We ran PBEsol+DMFT on Fe4ZnGa3 (space group R-3m) (-0.8% uniaxial strain along [1-100]) and found that its max. long-lived d moment (PM state) is 1.022 μ_B, its largest instantaneous d-shell magnetic moment is 1.924 μ_B and its QP mass enhancement is 2.162.

We ran r2SCAN on Na$_{2}$TcFCl$_{5}$ (space group I4mm, no. 107) and found that its density is 2.821 g cm⁻³, its mean distance to the closest neighbouring atom is 2.416 angstrom, its a-axis length is 7.133 angstrom, its unit-cell parameter c is 7.869 angstrom and its ⟨d$_{NN}$⟩ (Na site, 12-fold coordination) is 3.329 angstrom.

We ran SevenNet-0 (machine-learned potential) on BaSi2 (space group P4332) (+1.5% biaxial strain in the (001) plane, other dimensions held) and found that its strain-induced change in total energy is 3.313 meV/atom and its average in-plane stress (tensile positive) is 1.333 GPa.

When krypton (space group Im$\bar{3}$m, no. 229) is calculated with LDA, the volume per atom is 39 Å³/atom.

When C$_{3}$H$_{5}$N$_{3}$O$_{8}$ (space group Cmc2$_{1}$, no. 36) is calculated with HSE06+D3(BJ), the computed E$_{g}$ (direct) is 5.628 eV.

We ran PBEsol on potassium calcium tin oxide (K$_{2}$CaSnO$_{4}$) (space group P2/m, no. 10) (remark: doubtful) and found that its hole effective mass (harmonic mean over directions) is 1.239 m_0.

When Mg$_{4}$Sn$_{3}$GeP$_{8}$ (space group P1, no. 1) is calculated with MVS, the computed E$_{g}$ is 2.0 eV.

When tantalum niobium phosphide (TaNb$_{2}$P$_{3}$) (space group Immm, no. 71) (3 GPa) is calculated with SCAN, the N(E) within ~0.2 eV of E$_{F}$ is 0.606 states/eV per atom.

When Y3Sc3C2 (space group C2/m) (C2/m order with 61% unlike pairs) is calculated with r2SCAN, the density is 3.898 g cm⁻³, the mean distance to the closest neighbouring atom is 2.350 angstrom, the a-axis length is 5.923 angstrom, the lattice constant b is 10.84 angstrom, the unit-cell parameter c is 5.938 angstrom and the angle between the a and c axes of the conventional cell is 108.0 deg.

When Pt3Au3NiSn (space group Amm2) is calculated with SevenNet-l3i5 (machine-learned potential) (remark: without LO-TO splitting), the highest optical phonon frequency at Γ is 161 cm-1.

When rubidium potassium copper antimonide (Rb$_{2}$KCu$_{3}$Sb$_{2}$) (space group R$\bar{3}$m, no. 166) is calculated with MACE-MPA-0 (machine-learned potential), the volume per atom is 31 Å³/atom.

We ran PBEsol on SrAg$_{2}$SiO$_{3}$Se (space group P1, no. 1) (remark: doubtful: it relaxed to a cell whose proportions differ from the given one's by over 8%) and found that its hole effective mass (harmonic mean over directions) is 0.710 m_0.

We ran r2SCAN on Cu$_{4}$In$_{2}$Al$_{2}$S$_{6}$TeSe (space group P1, no. 1) and found that its CBM effective mass is 0.18 m_0.

We ran r2SCAN on the Fe-In-Sn compound Fe$_{3}$InSn$_{2}$ (space group P6/mmm, no. 191) (4 GPa) and found that its net spin moment is 0.0 μ_B/atom.

When the Ba-Sr-La-Sn compound Ba$_{5}$SrLa$_{2}$Sn$_{8}$ (space group I4/mmm, no. 139) is calculated with HSE06, the computed E$_{g}$ is 0.0 eV.

We ran r2SCAN on Zr3TaSn2 (space group P-3m1) and found that its formation energy from the elements is -0.4 eV/atom.